Calculated properties

Formula & Symmetry & Functional & Result \\
\hline
Na₁₄Mn₂O₉ & P3̄ & r²SCAN+U & mean vibrational wavenumber of the Na sublattice 212 1/cm; mean vibrational wavenumber of the Mn sublattice 201 1/cm; mean vibrational wavenumber of the O sublattice 326 1/cm \\
Sc₂(HPO₃)₃ & P6₃/m & r2SCAN meta-GGA & mean vibrational wavenumber of the Sc sublattice 286 1/cm; mean vibrational wavenumber of the H sublattice 1447 1/cm; mean vibrational wavenumber of the P sublattice 592 1/cm; mean vibrational wavenumber of the O sublattice 482 1/cm \\
Cu₂O & I4₁/amd & r2SCAN meta-GGA & mean vibrational wavenumber of the Cu sublattice 147 1/cm; mean vibrational wavenumber of the O sublattice 431 1/cm \\
Rb2Pd3S4 & Fmmm & r2SCAN meta-GGA & mean vibrational wavenumber of the Rb sublattice 61 1/cm; mean vibrational wavenumber of the Pd sublattice 149 1/cm; mean vibrational wavenumber of the S sublattice 249 1/cm \\
Ca₂N₂S & C2/c & r2SCAN meta-GGA & arithmetic mean of the phonon frequencies 298 1/cm; first-moment Debye temperature 573 K; maximum phonon gap 1025 1/cm; energy of zero-point lattice vibrations 55.5 meV atom⁻¹; gravimetric heat capacity at constant volume (298 K) 0.756 kJ/(kg K) \\
Hg3VS2F6 & C2/m & r²SCAN+U+rVV10 & mean vibrational wavenumber of the Hg sublattice 76 1/cm; mean vibrational wavenumber of the V sublattice 351 1/cm; mean vibrational wavenumber of the S sublattice 293 1/cm; mean vibrational wavenumber of the F sublattice 280 1/cm \\
BaCuScSe₃ & Cmcm & r2SCAN meta-GGA & mean vibrational wavenumber of the Ba sublattice 82 1/cm; mean vibrational wavenumber of the Cu sublattice 120 1/cm; mean vibrational wavenumber of the Sc sublattice 179 1/cm; mean vibrational wavenumber of the Se sublattice 140 1/cm \\
AlCrMoO6 & P42nm & r²SCAN+U & mean vibrational wavenumber of the Al sublattice 393 1/cm; mean vibrational wavenumber of the Cr sublattice 309 1/cm; mean vibrational wavenumber of the Mo sublattice 260 1/cm; mean vibrational wavenumber of the O sublattice 485 1/cm \\
Sr3ErRhO6 & R-3c & r2SCAN meta-GGA & mean vibrational wavenumber of the Sr sublattice 145 1/cm; mean vibrational wavenumber of the Er sublattice 153 1/cm; mean vibrational wavenumber of the Rh sublattice 253 1/cm; mean vibrational wavenumber of the O sublattice 393 1/cm \\
Cu₂HgGeTeSe₃ & Cm & r²SCAN+rVV10 & arithmetic mean of the phonon frequencies 134 1/cm; first-moment Debye temperature 256 K; maximum phonon gap 31 1/cm; energy of zero-point lattice vibrations 24.8 meV atom⁻¹; gravimetric heat capacity at constant volume (298 K) 0.250 kJ/(kg K) \\
Y₂Mo₄O₁₅ & P2₁/c & r2SCAN meta-GGA & mean vibrational wavenumber of the Y sublattice 180 1/cm; mean vibrational wavenumber of the Mo sublattice 297 1/cm; mean vibrational wavenumber of the O sublattice 433 1/cm \\
Fe₅Ni₂ & I4/mmm & r2SCAN meta-GGA & mean vibrational wavenumber of the Fe sublattice 223 1/cm; mean vibrational wavenumber of the Ni sublattice 179 1/cm \\